r2SCAN+rVV10 with HSE06 band edges predicts that P-4m2 Ga2AsP(112) [zincblende (110)] on Cmc21 Bi2SiO5(110) has a valence band offset ΔE<sub>v</sub> (positive if lower in the substrate) of 2.39 eV and a conduction band offset ΔE<sub>c</sub> (positive if lower in the substrate) of 0.415 eV.
G0W0 from r2SCAN (with r2SCAN's spin-orbit coupling added) gives ZnGa2GeP4 in I-42m a calculated minimum direct band gap (G0W0+SOC) of 2.07 eV and a calculated offset of the smallest direct gap above the band gap in G0W0 with SOC of 0.18 eV.
r2SCAN+rVV10 with HSE06 band edges gives hexagonal MoS<sub>2</sub>(0001) with a rhombohedral NaScO<sub>2</sub>(0001) overlayer a valence band offset ΔE<sub>v</sub> (positive if lower in the substrate) of 0.416 eV and a conduction band offset ΔE<sub>c</sub> (positive if lower in the substrate) of 4.76 eV.
r2SCAN+rVV10 predicts that a cubic TiN(100)/hexagonal Hf(0001) junction, coincidence cell 4 has a separation work of 3.18 J/m2, a shortest distance across the interface of 2.14 Å and a ΔΦ (film relative to the substrate) of -1.78 eV.
r2SCAN+rVV10 gives Fm-3m CaSe(100) on R-3m CaCN2(01-12) a separation work of 0.478 J/m2, a shortest distance across the interface of 2.59 Å and an interface dipole Δ of 0.439 eV.
DFT-r2SCAN predicts that ScHfOsAl in F-43m has a cell volume per atom of 18 A^3/atom.
r2SCAN+rVV10 gives F-43m CdS(110) on Fd-3m Gd2Ti2O7(110) a separation work of 0.487 J/m2, a shortest distance across the interface of 2.19 Å and an interface dipole Δ of 0.807 eV.
r2SCAN+rVV10 with HSE06 band edges gives rhombohedral RbLaO<sub>2</sub>(10-14) with a cubic KBr(110) overlayer a valence band offset ΔE<sub>v</sub> (positive if lower in the substrate) of -1.31 eV and a conduction band offset ΔE<sub>c</sub> (positive if lower in the substrate) of -0.543 eV.
DFT-r2SCAN gives FeTiSb in F-43m a largest atomic magnetic moment of 2.04 Bohr magnetons, a saturation magnetisation μ_0M_s of 0.21 T and a magnitude of the spin polarisation P at the Fermi energy of 84 %.
r2SCAN+rVV10 with HSE06 band edges predicts that monoclinic As<sub>2</sub>Te<sub>3</sub>(100) with a tetragonal BiOCl(001) overlayer has a valence band offset ΔE<sub>v</sub> (positive if lower in the substrate) of -3.09 eV and a conduction band offset ΔE<sub>c</sub> (positive if lower in the substrate) of -0.393 eV.
r2SCAN+rVV10 with HSE06 band edges predicts that the tetragonal TiSb<sub>2</sub>(112)/hexagonal AlN(0001)A interface, coincidence cell 3 (remark: this method failed a lab check: a barrier's change between two metals on one substrate) has an n-SBH of 1.77 eV and a p-SBH of 3.87 eV.
r2SCAN+rVV10 with HSE06 band edges predicts that F-43m GaAs(110) on R-3m B(11-20), fit 2 has a valence band offset ΔE<sub>v</sub> (positive if lower in the substrate) of -0.730 eV and a conduction band offset ΔE<sub>c</sub> (positive if lower in the substrate) of -1.48 eV.